Computed values

According to PET-OMat-S (machine-learned potential), Fe2Pd6Ag (space group C2/m) has an energy of formation of -0.08 eV per atom.
According to MACE-MPA-0 (machine-learned potential), MgScNi (space group P-62m) has an energy of formation of -0.29 eV per atom.
According to r2SCAN+SOC, PdGaF6 (space group P-1) (remark: doubtful: it includes the strain energy of another functional's geometry) has an energy of formation of -2.10 eV per atom.
According to SevenNet-l3i5 (machine-learned potential), mullite-type Bi2Al4O9 has an energy of formation of -2.45 eV per atom.
At the TM level, TaNb3Ir5 (space group Imm2) (remark: doubtful: it includes the strain energy of another functional's geometry) shows an energy of formation of -0.51 eV per atom.
At the hybrid DFT (HSE06) level, Hf5TiN5 (space group C2/m) (remark: doubtful: it includes the strain energy of another functional's geometry) shows an energy of formation of -1.61 eV per atom.
At the SCAN+rVV10 level, Ta4Mo3 (space group C2/m) (remark: doubtful: it includes the strain energy of another functional's geometry) shows an energy of formation of -0.17 eV per atom.
At the rVV10 level, BaMg2AgIn (space group I4mm) (remark: doubtful: it includes the strain energy of another functional's geometry) shows an energy of formation of -0.26 eV per atom.